Experimentally, Cu3N (Pm-3m) has a smallest direct gap of 2.21 eV (film, deposited in pure N2 at 3.5 Pa, Tauc plot). Calculations on Cu3N (space group #221) ((001) in-plane biaxial strain of +2.25%) with HISS yield a calculated min. direct gap of 2.098 eV, an E_strain of 11.46 meV atom⁻¹ and a ⟨σ∥⟩ (tension positive) of 5.591 GPa. Calculations on BaAl2S2Se2 (space group #66) with GGA-PBEsol yield a calculated min. direct gap of 3.280 eV.